- UIrS₄ (P2/m, No. 10): r2SCAN+rVV10 closest Ir–S contact distance 2.41 Å, closest U–S contact distance 2.57 Å
- Na₂Co₃O₆ (C2/m, No. 12): r2SCAN+U closest Co–O contact distance 1.88 Å, closest Na–O contact distance 2.34 Å